Computed values

crystal & symmetry & case & theory & remark & result \\
\hline
Ga$_5$PAs$_2$Sb$_2$ & Imm2 & Pb substitutional on Ga (next to 1 As and 3 Sb), x_Pb = 20% & GGA-PBE & - & a 4.203 Å; unit-cell parameter b 22.09 Å; c lattice constant 5.915 Å; average bond length at the dopant site (4 nearest neighbors) 2.934 Å; relative change in mean atomic volume 7.813 % \\
TaMn$_2$Al & Fm$\bar{3}$m & (110) facet, d$_{slab}$ = 4.2 Å & GGA-PBEsol & - & vacuum work function 4.55 eV \\
InAlB$_2$P$_4$ & R3m & neutral P vacancy (next to 1 Al and 3 B), 32-atom supercell, referenced to the pure elements & DFT-LDA & doubtful: it includes the strain energy of another functional's geometry & E$_f$ 3.26 eV \\
Ag$_3$Au$_2$Bi & R32 & - & GGA-PBE & - & average DOS within approximately ±0.4 eV of the Fermi level 0.310 states/eV per atom; excess enthalpy over a mechanical mixture of R32 Au$_5$Bi and R32 Ag$_5$Bi -25.81 meV/atom \\
SrCaHfGeO$_6$ & F$\bar{4}$3m & - & HSE06@PBE & - & calculated electronic band gap 6.42 eV \\
cadmium thioindate & Fd$\bar{3}$m & - & revTPSS & doubtful: it includes the strain energy of another functional's geometry & formation energy from the elements -0.61 eV atom⁻¹ \\
MoRuSi & F$\bar{4}$3m & (110) facet, d$_{slab}$ = 10.2 Å & DFT-LDA & doubtful: it includes the strain energy of another functional's geometry & E$_{surf}$ 2.79 J/m² \\
BiSb3SeTe5 & Cm & sheet, 3 layers & r²SCAN+rVV10 & - & calculated min. direct gap 0.293 eV \\
HfZrTi$_2$N$_2$ & Cmmm & (100) facet, d$_{slab}$ = 7.0 Å & r²SCAN & doubtful: it includes the strain energy of another functional's geometry & E$_{surf}$ 2.14 J/m² \\
RuPtO$_4$ & Cmmm & neutral Pt vacancy, supercell of 24 atoms & GGA-PBE & - & average DOS within approximately ±0.4 eV of the Fermi level 0.540 states/eV per atom \\
CoSbS & P213 & - & GGA-PBE & doubtful: it includes the strain energy of another functional's geometry & formation energy from the elements -0.35 eV atom⁻¹ \\
cadmium(II) oxide & Imm2 & ε$_{biaxial}$ = -1%, strain plane (110) & GGA-PBEsol & - & a 3.552 Å; unit-cell parameter b 3.635 Å; c lattice constant 5.023 Å \\